OFR2 gives Zr replacing Ta (Zr_Ta) in Ta2RuCo5 (#65) (1 in 8) a DOS within ~0.4 eV of E_F of 1.079 states/eV per atom.